DFT results

Formula  Symmetry  Case  Theory  Site-averaged oxygen 1s XPS binding energy by the HSE06 core-hole method [eV]
Ce5Zr3O16  #21  -  HSE06, with a core hole and no reference  525.97
Hf2TiO6  #60  element: O  HSE06, with a core hole and no reference  526.26
Sr3Al2O6  #166  element: O  HSE06, with a core hole and no reference  526.77
La3BiO7  #63  -  HSE06, with a core hole and no reference  526.28